Simulation summary

When Hg substituting for Al (14-fold site) in ScTiCu4Al2 in P4/mmm (1 in 8) is calculated with r2SCAN, the density of states N(E) averaged over approximately EF ± 0.4 eV is 0.325 states/eV per atom.

When the point defect Br_Te (site 8 of 8) in TiHf2NbTe8 in P1 (1-in-16 replacement) is calculated with LDA, the density of states N(E) averaged over approximately EF ± 0.4 eV is 0.538 states/eV per atom.

When the point defect H_i (q = 0) in ordered Hf0.5Ti0.5Br3 in P-31m (cell size N_atoms = 24) is calculated with rVV10, the density of states N(E) averaged over approximately EF ± 0.4 eV is 0.358 states/eV per atom, the degree of spin polarisation around EF is 35.03 %, the cell spin magnetic moment is 0.999 Bohr magnetons and the largest local magnetic moment (spin contribution) is 0.944 Bohr magnetons.

We ran PBEsol on the point defect C_i (q = 0) in WCr2PtN in P4/mmm (cell size N_atoms = 40) (remark: doubtful: the cells may be in different spin or electronic states, so their differences needn't come from the stated change) and found that its density of states N(E) averaged over approximately EF ± 0.4 eV is 0.904 states/eV per atom and its largest local magnetic moment (spin contribution) is 1.072 Bohr magnetons.

When the point defect Os_Fe in Sc3Fe2Co7 in R-3m (1-in-6 replacement) is calculated with SOGGA, the density of states N(E) averaged over approximately EF ± 0.4 eV is 1.249 states/eV per atom, the degree of spin polarisation around EF is -31.01 %, the cell spin magnetic moment is 27.55 Bohr magnetons and the largest local magnetic moment (spin contribution) is 2.245 Bohr magnetons.

When the point defect Hf_Mo in V2MoCr in Fm-3m (1-in-8 replacement) is calculated with HSE06, the density of states N(E) averaged over approximately EF ± 0.4 eV is 0.799 states/eV per atom.

We ran HSE06 on NbSi7C8 in P-4m2 and found that its density of states N(E) averaged over approximately EF ± 0.4 eV is 0.222 states/eV per atom.

We ran PBEsol on Sr substituting for Nb (site 1 of 3) in Nb5Si3 in Fmmm (1 in 20) and found that its density of states N(E) averaged over approximately EF ± 0.4 eV is 0.442 states/eV per atom.

We ran LDA on Au substituting for Ag (14-fold site) in La4PdAg3 in P4/mmm (1 in 12) and found that its density of states N(E) averaged over approximately EF ± 0.4 eV is 1.043 states/eV per atom.

We ran r²SCAN+D4 on the point defect Cu_Ga (q = 0) (5-fold site) in Ca2Cu4ZnGa3 in P-4m2 (cell size N_atoms = 30) and found that its density of states N(E) averaged over approximately EF ± 0.4 eV is 0.447 states/eV per atom.

When Ta4Ir5 in I4/mmm is calculated with r²SCAN+rVV10, the density of states N(E) averaged over approximately EF ± 0.4 eV is 0.589 states/eV per atom.

We ran HSEsol on the point defect Ni_Pd in Pd2Cu2Sn in C2/m (1-in-12 replacement) and found that its density of states N(E) averaged over approximately EF ± 0.4 eV is 0.290 states/eV per atom.

We ran MS2 on the point defect Va_Ca (q = 0) in Ca2RhPd3Ge4 in P-4m2 (cell size N_atoms = 40) and found that its density of states N(E) averaged over approximately EF ± 0.4 eV is 0.441 states/eV per atom.

We ran r2SCAN on the point defect Hf_Ni (q = 0) (14-fold site) in HfNi3Ge2 in P63/mmc (cell size N_atoms = 36) and found that its density of states N(E) averaged over approximately EF ± 0.4 eV is 0.557 states/eV per atom.

We ran LDA+U on YCu3O4 in Pm-3n and found that its density of states N(E) averaged over approximately EF ± 0.4 eV is 0.368 states/eV per atom.

When In substituting for Sb in Sc6Sb2P in P-62m (25% In) is calculated with PBEsol, the density of states N(E) averaged over approximately EF ± 0.4 eV is 1.224 states/eV per atom.

When the point defect Ti_Au in AuIn2 in Fm-3m (1-in-8 replacement) is calculated with HISS, the density of states N(E) averaged over approximately EF ± 0.4 eV is 0.352 states/eV per atom.

We ran HSE06 on the point defect Zn_Ga in Sc4Au2CuGa in R-3m (1-in-4 replacement) and found that its density of states N(E) averaged over approximately EF ± 0.4 eV is 0.485 states/eV per atom.

We ran r2SCAN on Mg substituting for Ag in Ca2AgAl7 in P4mm (1 in 4) and found that its density of states N(E) averaged over approximately EF ± 0.4 eV is 0.232 states/eV per atom.

When the point defect Hf_Zn (q = 0) in Hf4ZnN2 in P21/m (cell size N_atoms = 28) is calculated with HSE06, the density of states N(E) averaged over approximately EF ± 0.4 eV is 0.300 states/eV per atom.

When the point defect Va_Al (q = 0) in GaAlNAs in P2221 (cell size N_atoms = 32) is calculated with HSEsol, the density of states N(E) averaged over approximately EF ± 0.4 eV is 0.138 states/eV per atom.

When the point defect La_Gd (18-fold site) in Gd2Ni12As7 in P-6 (1-in-4 replacement) is calculated with r2SCAN, the density of states N(E) averaged over approximately EF ± 0.4 eV is 0.572 states/eV per atom, the degree of spin polarisation around EF is -2.62 %, the cell spin magnetic moment is 21.47 Bohr magnetons and the largest local magnetic moment (spin contribution) is 7.111 Bohr magnetons.

We ran PBEsol on the point defect Si_i (q = 0) in ordered YIr2Ge0.5Si1.5 in P-4m2 (cell size N_atoms = 30) and found that its density of states N(E) averaged over approximately EF ± 0.4 eV is 0.400 states/eV per atom.

We ran PBEsol on Re substituting for Mo in HfMoSb in I4/mmm (25% Re) and found that its density of states N(E) averaged over approximately EF ± 0.4 eV is 0.466 states/eV per atom.

We ran GAM on K2OsRuO6 in R-3m and found that its density of states N(E) averaged over approximately EF ± 0.4 eV is 0.710 states/eV per atom and its largest local magnetic moment (spin contribution) is 0.002 Bohr magnetons.

We ran PBEsol on the point defect Br_O (6-fold site) in SrCu2O3 in Pmmn (1-in-24 replacement) and found that its density of states N(E) averaged over approximately EF ± 0.4 eV is 0.311 states/eV per atom.

When the point defect Pt_Ga in D019 Fe3Ga (1-in-6 replacement) is calculated with HISS, the density of states N(E) averaged over approximately EF ± 0.4 eV is 0.298 states/eV per atom, the degree of spin polarisation around EF is -34.80 %, the cell spin magnetic moment is 51.39 Bohr magnetons and the largest local magnetic moment (spin contribution) is 3.090 Bohr magnetons.

When the point defect As_P (6-fold site) in Mo2P3 in P-6m2 (1-in-21 replacement) is calculated with LDA, the density of states N(E) averaged over approximately EF ± 0.4 eV is 0.221 states/eV per atom.

We ran PBEsol on the point defect Va_Ga (q = 0) (site 1 of 3) in Ca2Cu3ZnGa4 in P-4m2 (cell size N_atoms = 30) and found that its density of states N(E) averaged over approximately EF ± 0.4 eV is 0.444 states/eV per atom.

When the point defect Mn_Ru in Hf2RuSi2 in C2/m (1-in-6 replacement) is calculated with HSE12s, the density of states N(E) averaged over approximately EF ± 0.4 eV is 0.318 states/eV per atom.

When the point defect Cl_Se (site 1 of 3) in Ta5Se8 in C2/m (1-in-16 replacement) is calculated with PBEsol, the density of states N(E) averaged over approximately EF ± 0.4 eV is 0.562 states/eV per atom.

We ran TM on the point defect Va_Sb (q = 0) in Y6GaSb2 in P31m (cell size N_atoms = 27) and found that its density of states N(E) averaged over approximately EF ± 0.4 eV is 1.339 states/eV per atom.